Simulation summary

compound; system; method; remark; quadrupole coupling C_Q of ⁶⁷Zn [MHz]
amorphous In-Zn-O with In:Zn = 1:1; "Zn atom (bonded to 4 O; 3.72 Å from the defect) at interstitial H (charge -1; as a hydroxyl; nearest metals In at 2.7 Å, In at 2.7 Å, In at 2.9 Å, In at 3.1 Å and Zn at 3.1 Å)"; HSE06 on r2SCAN geometries; "such values missed their lab check; a learned potential made the glass; it may ionize in a larger cell; metals trap two of the electrons, and in HSE06 such forms are almost never as stable as charge +1; includes a lasting rearrangement of the glass"; 19.5